{"compound": "short-circuited Ru(0001)/wurtzite AlN(0001)/Ru(0001) capacitor", "system": "16 cation planes thick, hcp Ru strained to fit the film, abrupt single-domain model", "method": "LDA on r²SCAN+rVV10 geometries", "remark": "not checked against measurements; sensitive to the k-mesh", "electric field in the film perpendicular to the interfaces (positive in the polarisation direction) [MV/cm]": 0.4}